Q: What does r2SCAN give for MgPd14Ag [Amm2]?
A: The nearest neighbours (Pd–Pd) is 2.75 Å, the nearest neighbours (Mg–Pd) is 2.76 Å and the nearest neighbours (Pd–Ag) is 2.77 Å.

Q: What does r2SCAN give for YOsH5 [Cmcm]?
A: The nearest neighbours (Os–H) is 1.69 Å and the nearest neighbours (Y–H) is 2.27 Å.

Task: estimate the r2SCAN result for Sn<sub>3</sub>Pd<sub>2</sub>RhSc<sub>2</sub>Y [No. 38].
Answer: nearest neighbours (Rh–Sn) 2.68 Å, nearest neighbours (Pd–Sn) 2.72 Å, nearest neighbours (Sc–Pd) 2.93 Å and nearest neighbours (Y–Pd) 2.98 Å

Q: What does r2SCAN give for Ga<sub>2</sub>CuY [No. 65]?
A: The nearest neighbours (Cu–Ga) is 2.37 Å and the nearest neighbours (Y–Cu) is 3.11 Å.